Calculations on a C interstitial next to an Al atom occupying a Si lattice site in 4H-SiC (P6_3mc, #186) (in its lowest form at each charge) with HSE (remark: not checked against measurements) yield a Fermi level above EV at which the stable charge state changes between 0 and -1, for a hydrostatic volume change of -1.5% of 2.005 eV, a Fermi level above EV at which the stable charge state changes between 0 and -1, for a hydrostatic volume change of +1.5% of 1.992 eV, a (0/-1) charge transition level above the VBM at -2% biaxial strain in the (001) plane of 1.844 eV, a (0/-1) charge transition level above the VBM at +2% biaxial strain in the (001) plane of 1.923 eV, a CTL (0/-1) from the valence band edge at -1% strain, [100] uniaxial loading, most favourable orientation of 1.932 eV and a CTL (0/-1) from the valence band edge at +1% strain, [100] uniaxial loading, most favourable orientation of 1.996 eV.